DFT results

When C₁₄H₁₄ClNO₄ (P1̄, #2) is calculated with r²SCAN+rVV10, the magnitude of e²qQ/h at the Cl site is 68.7 MHz and the maximum chlorine nuclear quadrupole resonance (NQR) frequency is 34.6 MHz. We ran HSE06 on BaSrMgF₆ (P3̄1c, #163) and found that its theoretical direct band gap is 8.52 eV and its theoretical E_g^SOC is 8.52 eV.